DFT results

r2SCAN on r2SCAN+rVV10 geometries gives a C atom (bonded to 3 H and C) of intact adsorbed MeCHO on bare Ru(0001) (coverage 0.99 per nm²) (remark: at best metastable, as a reacted form is lower) an atoms-in-molecules (AIM) charge on C in the ground state of -0.02 e, a QTAIM charge of C in the presence of the core hole, including the hole's charge of -1.13 e and an extra electrons in the adsorbate's Bader volumes with the core hole relative to the ground state (overestimate of charge transfer) of 0.54.
r2SCAN predicts that a Ga atom (bonded to 4 O at 1.83 to 1.89 Å) (the lower in coupling of 2 such) in amorphous Ga2O3 (defect-free, quenched sample 2) (remark: such values missed their lab check; a learned potential made the glass) has a gallium-71 quadrupolar coupling C_Q of 11.7 MHz and an electric field gradient asymmetry parameter of 0.87.
r2SCAN gives N on O's site in amorphous InGaZnO4 (charge 0, with N bonded to Ga at 1.96 Å, Zn at 2.07 Å, In at 2.20 Å, In at 2.37 Å) (remark: a learned potential made the glass) a Bader partial charge on that nitrogen of -1.21 e.
r2SCAN molecular dynamics gives one impact of a neutral 35 eV Ar atom on fluorinated (-111)-oriented surface of monoclinic-phase HfO2 with fluorine at 18.3 atoms per square nanometre (normal incidence, impact parameters 1.14 Å to F (1.0 Å above the surface) and 1.30 Å to Hf (0.5 Å below), slab at 0 K, depth measured from the topmost host atom, positive inward) (remark: one trajectory, not a mean) a potential energy gain after 29 fs of 14.44 eV, a potential energy gain after 39.8 fs of 14.92 eV, a potential energy gain after 78.3 fs of 19.77 eV, a potential energy gain after 107.6 fs of 17.19 eV, a potential energy gain after 121.3 fs of 15.65 eV and a potential energy gain after 148.2 fs of 15.45 eV.
r2SCAN+rVV10 gives dicarbonyl(methylcyclopentadienyl)(nitrosyl)molybdenum adsorbed on clean (110) facet of Mo (surface cell area 1.12 nm²) (remark: the adsorbed molecule has a nearly broken bond) a molecular E_ads, negative for exothermic adsorption of -6.82 eV.
harmonic transition-state theory on r2SCAN+rVV10//rev-vdW-DF2 predicts that TaI2(a) → TaI(a) + I(a) on the Si-terminated (10-12) face of TaSi2 (remark: the same calculation in rev-vdW-DF2 missed its lab check on barriers; the surface itself rearranges) has a log10 k_fwd (s⁻¹) at 200 °C of 10.6, a log10 k_fwd (s⁻¹) at 300 °C of 11.0, a log10 k_fwd (s⁻¹) at 400 °C of 11.2 and a log10 of the site-normalized backward rate constant in s⁻¹ at unit coverages, 300 °C of 9.6.
r2SCAN+rVV10 predicts that SF6 on a β-Si3N4(0001) substrate with OH and NH areal densities of 6.0 and 6.0 nm⁻², respectively (molecularly adsorbed at 0.67 per nm²) (remark: not checked against measurements; the surface is metastable, as it has a lower form) has an adsorption energy (negative if bound) of -0.30 eV.
r2SCAN+rVV10 on rev-vdW-DF2 geometries predicts that one chromium atom on free-standing monolayer 1H-TaS2 with oxygen in place of one sulfur of the upper face (remark: not checked against measurements; noisy, as this method makes the sheet falsely magnetic) has an out-of-plane diffusion barrier across the sheet from the top side, from the landing site of 3.19 eV and an activation energy for passing through the sheet from below, starting from the landing site of 3.15 eV.
PBEsol on HSE06 geometries predicts that a B_Si-In_Si pair in Si (silicon) (charge -1, spin 1/2, about C3v symmetry, nucleus: Si with 3 Si at 2.32 to 2.35 Å and 1 In at 2.56 Å, 4.19 Å from the atom with the most spin, mean of 3 alike) has a site spin magnetisation (Voronoi-cell integration) of 0.019 electrons.
DD-PBE0 predicts that molecular O2 trapped interstitially in an amorphous In/Ga/Zn oxide, In:Ga:Zn = 4:1:1 (site next to a void, relaxing at q = 0 to triplet O2 with no O–metal bonds) (remark: a learned potential made the glass; not checked against measurements, and a related check on crystals missed; one site in one model) has an Ec − ε(0/-2) of 0.87 eV, an Ec − ε(0/-1) of 0.73 eV and an Ec − ε(-1/-2) of 1.02 eV.
HSE06 predicts that Mg on B's site in BN (F-43m) (remark: not checked against measurements) has a q_max (stable charge states) of 1 e and a minimum stable charge state of -1 e.
B2GP-PLYP-D3(BJ)//ωB97X-D3(BJ) gives the gas-phase ion-pair formation e⁻ + SeCl(SMe) → SeCl⁻ + SMe⁺ + e⁻ (remark: not checked against measurements) a 0 K thermochemical threshold energy of 9.16 eV.
HSE06 on r2SCAN geometries gives an O atom (bonded to 2 In, 1 Ga and 1 Zn; 2.89 Å from the defect) at an O vacancy holding two H (charge +2; as one H on metal and a hydroxyl; the missing O was bonded to 1 In, 1 Ga and 1 Zn; nearest metals Zn at 1.7 Å, Ga at 2.0 Å, In at 2.8 Å, Zn at 3.3 Å and Zn at 3.3 Å) in a-In–Ga–Zn–O with cation ratio In:Ga:Zn = 5:1:6 (remark: such values missed their lab check; a learned potential made the glass) a ¹⁷O quadrupolar coupling constant C_Q of 3.31 MHz.
PBEsol on rescaled r2SCAN geometries gives a free-standing 0.64 nm thick (001) film of TiSi2 (Fddd) (with a the shortest axis and c the longest, 3 atomic layers) (remark: not checked against measurements) an excess energy with respect to bulk at 0 K of 0.585 eV per atom and an excess energy per unit nominal surface area at 0 K of 2.16 J/m².
r2SCAN+rVV10 gives antipolar orthorhombic (Pbca) HfO2 with Ba on 3.12% of the cation sites and compensating vacancies on 1.56% of the O sites (stress-free, one quasi-random Hf31BaO63 cell) a V/N_cation of 33.28 Å3.
RPBE//r2SCAN+rVV10 gives initially bare InP(110), after adsorbing 1.4 Cl per nm² (1.47 nm² cell) (remark: r2SCAN+rVV10 missed its lab check on level shifts) a shift of the vacuum level from the unmodified surface, relative to the potential deep in the slab of 0.42 eV.